Computed values

compound, space group, system, theory, result
KZnSb, P-6m2, "neutral Zn vacancy, 24-atom cell, from the pure elements", PET-OMat-S (machine-learned potential), defect formation energy 1.20 eV
CuAuF6, R-3, -, N12, calculated Eg (direct) 0.354 eV